DFT results

CaGe3Br8 [R-3m, no. 166] / r2SCAN+rVV10 / energy separation between the two highest valence bands 0.01 eV
Ba8Mg2Au [C2/m, no. 12] / r²SCAN / number of 5p electrons per barium atom in filled states 6.0 / mean energy of the filled barium 5p states measured from the Fermi level -14.57 eV / number of 5d electrons per gold atom in filled states 9.8 / mean energy of the filled gold 5d states measured from the Fermi level -4.35 eV